A Ga atom (neighbours O at 1.81, 1.84, 1.86 and 1.87 Å; nearest metal Ga at 2.93 Å; 7.22 Å from the defect) at an O vacancy holding one H (charge 0; as H on metal; the missing O was bonded to 4 Ga; nearest metals Ga at 1.7 Å, Ga at 2.0 Å, Ga at 2.1 Å, Ga at 2.1 Å and Ga at 3.3 Å) in amorphous In-Ga oxide (In:Ga = 1:2) was studied in LAK on r2SCAN geometries (remark: not checked against measurements; a learned potential made the glass; the isotropic part lacks core polarization; this form is never the stable one in HSE06), where its isotropic hyperfine parameter for ⁶⁹Ga equals 49.7 MHz, its principal value of A(⁶⁹Ga) with the smallest magnitude equals 46.9 MHz, its ⁶⁹Ga HFC tensor principal value of intermediate magnitude equals 47.1 MHz and its largest-magnitude principal value of the ⁶⁹Ga hyperfine tensor equals 55.1 MHz. Within r²SCAN, a Ga atom (neighbours O at 1.86, 1.89, 1.93 and 2.17 Å; H at 1.65 Å; nearest metal Ga at 3.16 Å; 1.65 Å from the defect) at an O vacancy holding one H (charge 0; as H on metal; the missing O was bonded to 2 In and 2 Ga; nearest metals Ga at 2.0 Å, Ga at 2.0 Å, In at 2.5 Å, In at 2.5 Å and In at 3.5 Å) in amorphous multicomponent oxide with In, Ga and Zn cations in a mole ratio of 2:3:1 (remark: not checked against measurements; a learned potential made the glass; this method's Ga and In couplings were 30 to 70% too small in two measured radicals; the isotropic part lacks core polarization; this form is never the stable one in HSE06) is found to have an isotropic hyperfine parameter for ⁶⁹Ga of 302 MHz, a principal value of A(⁶⁹Ga) with the smallest magnitude of 288 MHz, a ⁶⁹Ga HFC tensor principal value of intermediate magnitude of 289 MHz and a largest-magnitude principal value of the ⁶⁹Ga hyperfine tensor of 329 MHz. A Ga atom (neighbours O at 1.82, 1.87 and 1.91 Å; nearest metal Ga at 2.85 Å; 2.47 Å from the defect) with the most spin in its sphere at an O vacancy holding one H (charge 0; as H on metal; the missing O was bonded to 3 Ga; nearest metals Ga at 1.9 Å, Ga at 1.9 Å, Ga at 2.5 Å, Ga at 3.3 Å and Ga at 3.5 Å) in amorphous In-Ga oxide (In:Ga = 1:5) was studied in r²SCAN (remark: not checked against measurements; a learned potential made the glass; this method's Ga and In couplings were 30 to 70% too small in two measured radicals; the isotropic part lacks core polarization; this form is never the stable one in HSE06), where its isotropic hyperfine parameter for ⁶⁹Ga equals 2367 MHz, its principal value of A(⁶⁹Ga) with the smallest magnitude equals 2291 MHz, its ⁶⁹Ga HFC tensor principal value of intermediate magnitude equals 2298 MHz and its largest-magnitude principal value of the ⁶⁹Ga hyperfine tensor equals 2513 MHz. A Ga atom (neighbours O at 1.80, 1.82 and 1.84 Å; nearest metal Zn at 2.66 Å; 2.26 Å from the defect) at an O vacancy holding one H (charge 0; as H on metal; the missing O was bonded to 2 Ga and 1 Zn; nearest metals Ga at 1.7 Å, Zn at 2.0 Å, Ga at 2.3 Å, Zn at 3.2 Å and Ga at 3.3 Å) in amorphous multicomponent oxide with In, Ga and Zn cations in a mole ratio of 1:3:6 was studied in r²SCAN (remark: not checked against measurements; a learned potential made the glass; this method's Ga and In couplings were 30 to 70% too small in two measured radicals; the isotropic part lacks core polarization; this form is never the stable one in HSE06), where its isotropic hyperfine parameter for ⁶⁹Ga equals 633 MHz, its principal value of A(⁶⁹Ga) with the smallest magnitude equals 576 MHz, its ⁶⁹Ga HFC tensor principal value of intermediate magnitude equals 581 MHz and its largest-magnitude principal value of the ⁶⁹Ga hyperfine tensor equals 743 MHz. A Ga atom (neighbours O at 1.82, 1.84, 1.84 and 1.84 Å; nearest metal In at 2.97 Å; 4.52 Å from the defect) at an O vacancy (charge +1; the missing O was bonded to 2 Ga and 1 Zn; nearest metals Ga at 1.7 Å, Zn at 1.7 Å, Ga at 2.9 Å, Ga at 3.1 Å and Ga at 3.3 Å) in amorphous multicomponent oxide with In, Ga and Zn cations in a mole ratio of 1:4:1 was studied in LAK on r2SCAN geometries (remark: not checked against measurements; a learned potential made the glass; the isotropic part lacks core polarization; this form is never the stable one in HSE06), where its isotropic hyperfine parameter for ⁶⁹Ga equals 63.6 MHz, its principal value of A(⁶⁹Ga) with the smallest magnitude equals 61.0 MHz, its ⁶⁹Ga HFC tensor principal value of intermediate magnitude equals 61.4 MHz and its largest-magnitude principal value of the ⁶⁹Ga hyperfine tensor equals 68.5 MHz. The metal with the most spin at an O vacancy holding one H (charge 0; with one electron trapped on metals) in amorphous In-Ga-Zn oxide (In:Ga:Zn = 3:1:1) was studied in r²SCAN (remark: not checked against measurements; a learned potential made the glass; this method's Ga and In couplings were 30 to 70% too small in two measured radicals; the isotropic part lacks core polarization; such forms are almost never the stable ones; most sites may ionize in a larger cell; some sites aren't minima in HSE06; some sites have a separate and much higher structure than the next lower charge's), where its mean ⁶⁹Ga Fermi-contact hyperfine coupling across 4 sites where that is Ga equals 2679 MHz, its isotropic ⁶⁹Ga hyperfine coupling, lowest of 4 sites where that is Ga equals 1154 MHz, its maximum Fermi contact coupling A_iso of ⁶⁹Ga over the 4 sites where that is Ga equals 3606 MHz and its site-to-site 1σ variation in the isotropic hyperfine coupling of ⁶⁹Ga over the 4 sites where that is Ga equals 1132 MHz. Within r²SCAN, a Ga atom (neighbours O at 1.85, 1.86 and 1.88 Å; nearest metal Ga at 3.09 Å; 1.72 Å from the defect) with the most spin in its sphere at an O vacancy with one H 2.2 Å away (charge 0; as H on metal; the missing O was bonded to 2 In and 1 Ga; the metals nearest to the vacant site are Ga at 1.7 Å, In at 2.0 Å, In at 2.4 Å, Ga at 3.4 Å and Zn at 3.5 Å) in amorphous multicomponent oxide with In, Ga and Zn cations in a mole ratio of 3:1:2 (remark: not checked against measurements; a learned potential made the glass; this method's Ga and In couplings were 30 to 70% too small in two measured radicals; the isotropic part lacks core polarization; this form is never the stable one in HSE06) is found to have an isotropic hyperfine parameter for ⁶⁹Ga of 2279 MHz, a principal value of A(⁶⁹Ga) with the smallest magnitude of 2208 MHz, a ⁶⁹Ga HFC tensor principal value of intermediate magnitude of 2210 MHz and a largest-magnitude principal value of the ⁶⁹Ga hyperfine tensor of 2418 MHz. A Ga atom (neighbours O at 1.81, 1.85 and 1.86 Å; H at 1.80 Å; nearest metal Zn at 2.86 Å; 1.65 Å from the defect) at an O vacancy holding one H (charge 0; as H on metal; the missing O was bonded to 2 Ga and 1 Zn; nearest metals Ga at 1.7 Å, Ga at 1.9 Å, Zn at 2.3 Å, Zn at 3.0 Å and Zn at 3.3 Å) in amorphous GaZnO_x (Ga/Zn = 1/1) was studied in r²SCAN (remark: not checked against measurements; a learned potential made the glass; it may ionize in a larger cell; this method's Ga and In couplings were 30 to 70% too small in two measured radicals; the isotropic part lacks core polarization; this form is never the stable one in HSE06), where its isotropic hyperfine parameter for ⁶⁹Ga equals 886 MHz, its principal value of A(⁶⁹Ga) with the smallest magnitude equals 850 MHz, its ⁶⁹Ga HFC tensor principal value of intermediate magnitude equals 851 MHz and its largest-magnitude principal value of the ⁶⁹Ga hyperfine tensor equals 957 MHz.